Calculated properties

amorphous gallium zinc oxide with an atomic Ga:Zn ratio of 1:2, Ga atom (bonded to 4 O; 3.29 Å from the defect) at interstitial H (charge +1; as a hydroxyl; nearest metals Zn at 2.3 Å, Zn at 2.4 Å, Ga at 2.6 Å, Zn at 2.7 Å and Zn at 3.1 Å) by LAK on r2SCAN geometries (remark: such values missed their lab check; a learned potential made the glass; includes a lasting rearrangement of the glass) → ⁷¹Ga quadrupole coupling C_Q (eQV_zz/h) 25.0 MHz
clean InP(001)-2×4 with mixed dimers, reaction As(CH3)3(g) → As(CH3)2* + CH3* (dissociative adsorption; As(CH3)2 goes to the P atom and CH3 to the In atom) at the two atoms of one dimer (bare In and bare P), 2.77 nm² cell by r2SCAN+rVV10 → outward dipole change Δμ per cell (TS − initial surface) 0.29 e Å, change in the supercell dipole normal to the surface (positive outward), products adsorbed vs. before the step 0.36 e Å
amorphous multicomponent oxide with In, Ga and Zn cations in a mole ratio of 5:1:6, In atom (bonded to 6 O; 3.81 Å from the defect) at an O vacancy holding one H (charge +1; as H on metal; the missing O was bonded to 3 In; nearest metals In at 2.1 Å, In at 2.3 Å, In at 2.5 Å, Zn at 3.4 Å and In at 3.5 Å) by HSE06 on r2SCAN geometries (remark: such values missed their lab check, which had only other elements; a learned potential made the glass) → ¹¹⁵In quadrupole coupling C_Q (eQV_zz/h) 228 MHz
initially unpassivated 4H-SiC(11-20) with 14.9 nm⁻² adsorbed H, cell area 1.07 nm² by r2SCAN+rVV10 (remark: from a provisional projection) → ICOHP(H-C), mean for added H bonded to 1 C -8.07 eV, avg. H-C bond order from ICOBI, added H on 1 C 0.90
a-SiO2 (4.1 Si-CH3/nm²), F atom (in a molecule with no bond to the surface; bonded to C; one of 6 alike) of intact adsorbed hexafluoroacetylacetone (enol), surface concentration Γ = 0.69 nm⁻² by PBEsol ΔSCF on r2SCAN+rVV10 geometries (remark: not checked against measurements; one small patch, and a learned potential made the glass; at best metastable, as a reacted form is lower) → F 1s binding energy shift with respect to F bonded to C in Hhfac vapor, average of 6 like atoms -1.18 eV
hydroxylated rutile SnO2(110), with 4.7 terminal OH and 4.7 bridging OH per nm², Zn atom (in C2H5Zn; bonded to C, and to 2 O of the surface) of the adsorbed product of the step O-H* + ZnEt2 → O-ZnEt* + C2H6, coverage 0.78 per nm² by HSE06 ΔSCF on r2SCAN+rVV10 geometries (remark: not checked against measurements; the product may have lower forms) → core-level Zn 2p3/2 binding-energy shift relative to Zn bonded to 2 C in gaseous ZnEt2 -1.12 eV
amorphous indium gallium oxide with an atomic In:Ga ratio of 1:1, In atom (bonded to 4 O and 1 H; to 5 O without the defect; 1.89 Å from the defect) at an O vacancy holding one H (charge +1; as H on metal; the missing O was bonded to 1 In and 2 Ga; nearest metals Ga at 1.6 Å, In at 2.2 Å, Ga at 2.8 Å, In at 3.4 Å and Ga at 3.6 Å) by HSE06 on r2SCAN geometries (remark: such values missed their lab check, which had only other elements; a learned potential made the glass; includes a lasting rearrangement of the glass; the sign means little, as η is near 1) → ¹¹⁵In quadrupole coupling C_Q (eQV_zz/h) 269 MHz
A-La2O3, point defect C_La, M_tot = 2 μ_B at q = -3, M_tot = 1 μ_B at q = -4 by DFT (r2SCAN) (remark: the same atoms are lower as another defect) → mass-weighted atomic displacement between the relaxed -3 and -4 charge states 3.13 amu^½ Å, ΔR_max between charge states -3 and -4 0.19 Å
bare GaN(10-10), F atom (bonded to Mo, and to Ga of the surface; F-Mo 2.10 Å, F-surface Ga 1.95 Å) of intact adsorbed MoF6, coverage 1.01 per nm² by r2SCAN on r2SCAN+rVV10 geometries → ground-state QTAIM charge of F -0.71 e, Bader charge on core-ionised F, counting the hole's positive charge -0.02 e, ΔN_Bader of the adsorbate (core-hole state minus ground state, overestimates charge transfer) 0.28
clean Ni(111), surface Ni atom (bonded to 9 Ni, and to O of the adsorbate; 0.1 Å above the adsorbate-free surface's top heavy atom; one of 2 alike) beside the adsorbed product of the step MoO2Cl2 → MoO2Cl* + Cl*, surface concentration Γ = 1.20 nm⁻² by RPBE ΔSCF on r2SCAN+rVV10 geometries (remark: its lab check passed, but had no case like this; its calibration, in a metal, may not carry over; the product may have lower forms; about the mean of a spin-split line) → binding energy of the Ni 2p3/2 photoemission line (zero at the Fermi level, calibrated using one measured line) 852.02 eV
amorphous indium zinc oxide with an atomic In:Zn ratio of 2:1, Zn atom (neighbours O at 2.11, 2.12, 2.15 and 2.25 Å; H at 1.64 Å; nearest metal Zn at 3.14 Å; 1.64 Å from the defect) at interstitial H (charge -1; as H on metal; nearest metals Zn at 1.6 Å, Zn at 2.4 Å, In at 2.7 Å, In at 3.3 Å and In at 3.4 Å) by r2SCAN ΔSCF (remark: not checked against measurements; a learned potential made the glass; usually not the lowest form at this charge; without the cell's charged background, about 0.2 eV higher per unit of positive charge) → Zn 2p core-level binding energy shift relative to the Zn average in the defect-free film 0.00 eV
a-Si3N4 (4.3 F nm⁻², 4.3 NH nm⁻²), etch step F2(g) → F (on a further H) + F (on a further N), with the surface's N-H parted, which frees HF (the first reaction of F2 near the Si-N back bond of (*N)3SiF), near the site: one N that starts bonded to Si at 1.74, Si at 1.77 and Si at 1.79 Å, 1.16 nm² cell by HSE06-D3(BJ)//r2SCAN+rVV10 (remark: its edge-sharing tetrahedra may be unusually reactive; one patch of a glass that a learned potential made; one site of one small amorphous model; the surface is metastable, as it has a lower form) → calculated Eg of the thin slab with adsorbed products, surface states included 4.90 eV
the gas-phase protolysis PtCl2(CO)2 + CH3C(O)OH → Pt(CH3C(O)O)Cl(CO)2 + HCl by ωB97X-D3(BJ) (remark: a species has a lower, rearranged form) → length of the newly formed Pt–O bond in the first product 2.02 Å, Mayer bond order of the new Pt-O bond in the first product 0.59, Pt Hirshfeld charge (first product) 0.32 e
amorphous Ga-Zn oxide (Ga:Zn = 1:1), O atom (neighbours Ga at 1.83 Å (which has 4 O), Zn at 1.88 Å (3 O), Zn at 1.95 Å (4 O)), defect-free, quenched sample 3, 1 eV broadening, energy scale calibrated to ZnO's measured peak by r2SCAN with half a core hole (remark: such values missed their lab check; a learned potential made the glass) → O K-edge onset energy (σ = 0.25 Mb) 532.16 eV, intensity-weighted mean energy of the O K-edge absorption (528–548 eV) 539.17 eV, O K-edge absorption peak energy (single peak) 537.5 eV
diffusion of the pair of substitutional S and a vacancy on Ni sites along the (111) twin boundary in MnP-type NiSi by DFT (r2SCAN) (remark: not checked against measurements; a lower path may exist) → ΔEm ([1-10]) 2.45 eV, migration barrier in the plane, perpendicular to [1-10] 2.45 eV, migration barrier along the easiest direction, referenced to bulk 0.30 eV, migration barrier in the easiest direction minus the bulk's, plus the segregation energy -0.92 eV
Rh(Me-amd)(CO) adsorbed on Si-terminated MnP-type RhSi(011) (axes b < a < c) precovered with 15.2 Si per nm², 1.58 nm² cell, Me-amd: N,N'-dimethylacetamidinate by RPBE//rev-vdW-DF2 (remark: the same calculation in rev-vdW-DF2 missed its lab check on clean surfaces; the surface itself rearranges; an adsorbed state may be short-lived) → ΔEf (vs. Rh(s), CH4(g), NH3(g), H2O(g), H2(g)) 5.42 eV, change in adsorption energy relative to the clean surface (positive = weaker binding) -0.76 eV
amorphous-phase InGaZnO4, O atom (bonded to 2 In, 1 Ga and 1 Zn; 3.52 Å from the defect) at an O vacancy holding one H (charge -1; as H on metal; the missing O was bonded to 1 Ga and 3 Zn; nearest metals Zn at 1.6 Å, Zn at 1.8 Å, Ga at 1.9 Å, Zn at 2.0 Å and In at 3.4 Å) by DFT (r2SCAN) (remark: not checked against measurements; a learned potential made the glass; metals trap two of the electrons, and in HSE06 such forms are almost never as stable as charge +1; without the cell's charged background, about 0.2 eV higher per unit of positive charge; with the core hole its sign may differ) → initial-state O 1s core-level binding energy shift relative to the O average in the defect-free film -0.01 eV, O 1s BE shift (initial state only, same atom, defective minus pristine) -0.12 eV
C_O near the a-HfO2/a-InGa3Zn2O8 interface, distance from interface 1 into the amorphous HfO2: 0.1 Å by TASK (remark: one site in one model; a metastable level in HSE06; includes a wider rearrangement of the stack; the same calculation in HSE06 missed its lab check) → thermodynamic transition level ε(+6/+4) relative to the valence band maximum of amorphous InGa3Zn2O8 2.47 eV, thermodynamic transition level ε(+1/0) relative to the valence band maximum of amorphous InGa3Zn2O8 2.60 eV
monoclinic Ga2O3, C_O–v_O center, first O site 3-coordinate by Ga, mean 1.91 Å, second O site 4-coordinate by Ga, mean 2.01 Å, spin-only moments 1 μB (charge +1) and 0 μB (charge 0), charge +1 in a higher-lying local minimum by DD-r2SCAN + one-dimensional multiphonon theory with HSE06 coupling (remark: one charge is never the lowest (negative U); the host also self-traps holes; from an extrapolated curve; such values missed their lab check badly, and real capture can be far faster) → σp(T = 300 K) for direct multiphonon capture of a hole at a defect of charge 0 1.8e-23 cm²
Mg on Mo's site in free-standing monolayer 2H-MoSe2 by hybrid DFT (HSE06) (remark: such sites, shapes and spins missed their lab check) → Mg Bader charge, charge state -1 1.66 e, nearest-neighbor distance of the Mg atom (to Se) in the -2 charge state 2.62 Å, Mg Bader charge, charge state -2 1.66 e
dissociation of adsorbed (CH3)2NNH2 into adsorbed CH3N(CH2)NH2 and H on Cl-precovered Mo(110) (8.0 Cl atoms per nm²), A = 1.12 nm² by rev-vdW-DF2 (remark: this method missed its lab check on clean surfaces' barriers; the layer rearranges into a higher form than its reference, and a lower one may exist; the barrier may be too high, as the path starts above the reactants' lowest state) → ETS − EIS, with the adsorbed reactant as initial state 1.02 eV
H segregated at the Σ5 (210)[001] symmetric tilt grain boundary in fcc Al, solute concentration at the boundary of 1 atom/0.89 nm² by DFT (PBEsol) (remark: the same calculation in r2SCAN missed its lab check) → segregation energy at the most stable site, relative to an interstitial site in bulk Al (negative = favorable segregation) -0.29 eV
CN4Si2 (Aea2, #41), point defect P_i by hybrid DFT (HSE06) (remark: a lower state may be missing; this method missed its lab check on levels) → zero-phonon line for electron capture in charge state 0 3.04 eV, Franck–Condon relaxation energy on electron trapping by the 0 charge state 1.94 eV, average vibrational quantum for electron capture by a centre of charge 0 63 meV, classical CC-diagram barrier to nonradiative electron trapping by a defect of charge 0 0.16 eV, emission peak energy for radiative electron capture in charge state 0 1.10 eV, emission FWHM at 300 K for electron capture in charge state 0 0.90 eV
V_O with 2 F added near the interface of Al2O3 on Ga-terminated GaAs(001), 0.1 Å into the amorphous Al2O3 from interface 1, the upper cation-terminated (001) face of GaAs against Al2O3 by HISS (remark: one site in one model; includes a wider rearrangement of the stack; not checked against measurements) → energy released on binding 2 free F atoms at constant charge 0 10.12 eV, dissociation energy into 2 free F atoms, Fermi level at the CBM of GaAs 10.12 eV
amorphous multicomponent oxide with In, Ga and Zn cations in a mole ratio of 1:2:1, In atom (bonded to 6 O; to 5 O without the defect; 2.96 Å from the defect) at interstitial H (charge -1; as H on metal; nearest metals Ga at 1.6 Å, Ga at 1.8 Å, Ga at 2.8 Å, In at 3.0 Å and Ga at 3.2 Å) by DFT (r2SCAN) (remark: not checked against measurements; a learned potential made the glass; usually not the lowest form at this charge; without the cell's charged background, about 0.2 eV higher per unit of positive charge; with the core hole its sign may differ) → initial-state In 1s core-level binding energy shift relative to the In average in the defect-free film 0.06 eV, In 1s BE shift (initial state only, same atom, defective minus pristine) -0.17 eV
HF-induced splitting of SiH(GeH3)2-OH (SiGe model cluster) at its Si–O bond under aqueous conditions, 3 extra explicit H2O, [etchant] = 1 M, associative pathway by PBE0-D3(BJ)/SMD//B3LYP-D4 (remark: this method missed its lab check) → ΔG(separated reactants → reactant complex) at 25 °C 13.9 kJ mol⁻¹, ΔG‡(TS1) relative to separated reactants (Si–F formation + 2 H transfers, 25 °C) 57.1 kJ mol⁻¹, Gibbs energy of the addition intermediate at 25 °C measured from the isolated reactants 51.8 kJ mol⁻¹, Gibbs energy change from the separated reactants to transition state 2 (Si–O bond scission accompanied by 2 hydrogen transfers) at 25 °C 56.5 kJ mol⁻¹, Gibbs free energy of the product complex relative to the separated reactants at 25 °C 16.2 kJ mol⁻¹
alpha-Al2O3, Mg_Al–Zr_Al center, charge +1, spin 1/2, about C1 symmetry, nucleus: O with 3 Al at 1.84 to 2.02 Å and 1 Mg at 2.37 Å, with the most spin by hybrid DFT (HSE06) → smallest-magnitude principal value of the ¹⁷O hyperfine tensor 46.1 MHz, ¹⁷O A-tensor eigenvalue of intermediate magnitude 46.4 MHz, ¹⁷O principal hyperfine coupling constant (largest in magnitude) -243 MHz, core-polarisation term of the isotropic ¹⁷O HFCC 81.2 MHz
orthorhombic Hf0.5Zr0.5O2 between W(001) electrodes, interstitial H (3.0 Å into the electrode from the electrode's outer plane that the polarization points towards; nearest its centre are H at 0.0 Å, W at 1.8 Å and W at 1.9 Å) in a stack by PBEsol on r2SCAN geometries (remark: atoms' shifts narrowly missed their lab check; one small model of the interface) → defect-induced initial-state W 4f binding-energy shift averaged over 5 atoms 3.6 Å from the defect center 0.01 eV, defect-induced initial-state W 4f CLS of a single atom at 3.7 Å from the centre of the defect 0.02 eV, defect-induced initial-state W 4f CLS of a single atom at 3.8 Å from the centre of the defect 0.02 eV
gas-phase protolysis TiH(CH3)Cp2 + H2 → TiH2Cp2 + CH4 by PW6B95-D3(BJ)//ωB97X-D3(BJ) (remark: the same calculation in ωB97M-V missed its lab check on activation energies; part of the path wasn't followed, so the barrier may be higher) → ΔH‡(298 K) relative to separated reactants on the singlet surface 33.3 kJ mol⁻¹
AlClI2 adsorbed on the Al/Cu-terminated (001) surface of η2-CuAl, indexed with b < c < a by detailed balance with unit sticking on r2SCAN+rVV10//rev-vdW-DF2 (remark: the same calculation in rev-vdW-DF2 missed its lab check on binding energies) → log₁₀ of the desorption rate coefficient in s⁻¹ at 200 °C -8.9, log₁₀ of the desorption rate coefficient in s⁻¹ at 300 °C -4.4, log₁₀ of the desorption rate coefficient in s⁻¹ at 400 °C -1.3
3-atom Ti cluster on bare C54-TiSi2(001), putative ground state, reactive adsorption included by r2SCAN+rVV10 (remark: may include a change of the surface itself; it reacts with the surface, and a lower structure may well be missing; the thin slab distorts; the surface is metastable, as it has a lower form) → shortest intracluster Ti–Ti distance 2.67 Å, shortest distance to a surface Si atom 2.49 Å, Q_Bader of the cluster 2.74 e, total Hirshfeld spin moment of the cluster 1.0 Bohr magnetons, adhesion energy from a single-point free-cluster reference at the supported geometry (positive if bound) 12.84 eV
C_O near the a-HfO2/a-InGaZnO4 interface, distance from interface 1 into the amorphous InGaZnO4: 0.9 Å by TASK (remark: one site in one model; one charge is only metastable; the glass itself may hold the carrier; includes a wider rearrangement of the stack; the same calculation in HSE06 missed its lab check) → thermodynamic transition level ε(+4/+2) relative to the valence band maximum of amorphous InGaZnO4 2.84 eV, thermodynamic transition level ε(+2/0) relative to the valence band maximum of amorphous InGaZnO4 3.05 eV, thermodynamic transition level ε(+1/0) relative to the valence band maximum of amorphous InGaZnO4 2.55 eV, thermodynamic transition level ε(0/-1) relative to the valence band maximum of amorphous InGaZnO4 2.49 eV